Task: estimate the PBEsol result for the (100) surface of Mn-Fe-Co compound Mn2FeCo (space group I-4m2) (5.2 Å thick) (remark: doubtful).
Answer: density of states within about 0.2 eV of the Fermi level 1.383 states/eV per atom, spin polarisation near the Fermi level -24.98 % and largest spin moment on one atom 3.106 μB

Task: estimate the r2SCAN+rVV10 result for the (110) surface of IrNi3 (space group P4/mmm) (9.2 Å film).
Answer: density of states within about 0.2 eV of the Fermi level 1.206 states/eV per atom, spin polarisation near the Fermi level -50.55 % and largest spin moment on one atom 1.159 μB

Q: What does PBEsol give for the (100) surface of Au5BiS4 (space group P-1) (4.0 Å film)?
A: The density of states within about 0.2 eV of the Fermi level is 0.322 states/eV per atom.

Task: estimate the BEEF-vdW result for the (11-20) surface of YScSe2 (yttrium scandium selenide) (space group R3m) (7.6 Å thick).
Answer: density of states within about 0.2 eV of the Fermi level 0.684 states/eV per atom

Q: What does optB88-vdW give for a film with its surfaces parallel to the (110) planes of Nb5Pd4As4 (niobium palladium arsenide) (thickness of about 7 Å, with substitution of the outermost Pd by Au)?
A: The density of states within about 0.2 eV of the Fermi level is 0.673 states/eV per atom.

Task: estimate the r2SCAN+rVV10 result for the (001) surface of NbCoSi (niobium cobalt silicide) (space group P4/nmm) (12.3 Å thick).
Answer: density of states within about 0.2 eV of the Fermi level 0.455 states/eV per atom

Q: What does vdW-DF-C09 give for the (100) surface of SrInP (strontium indium phosphide) (space group P4/nmm) (10.7 Å thick)?
A: The density of states within about 0.2 eV of the Fermi level is 0.384 states/eV per atom.

Q: What does PBEsol give for the (10-10) surface of HfOsAs (hafnium osmium arsenide) (space group P-62m) (16.9 Å thick)?
A: The density of states within about 0.2 eV of the Fermi level is 0.514 states/eV per atom.

Task: estimate the r2SCAN+D3(BJ) result for the (100) surface of Ta4AlGe (space group I422) (12.5 Å film).
Answer: density of states within about 0.2 eV of the Fermi level 0.647 states/eV per atom

Q: What does PBEsol give for the (110) surface of Mg-Sc-Zn compound MgSc3Zn (space group Cmcm) (9.1 Å thick)?
A: The density of states within about 0.2 eV of the Fermi level is 1.347 states/eV per atom.

Task: estimate the r2SCAN+SOC result for Zr2S3 (zirconium sulfide) (space group R-3).
Answer: density of states within about 0.2 eV of the Fermi level 0.410 states/eV per atom

Task: estimate the r2SCAN result for the (110) surface of MgAgCuIn (space group F-43m) (6.9 Å film) (remark: doubtful).
Answer: density of states within about 0.2 eV of the Fermi level 0.324 states/eV per atom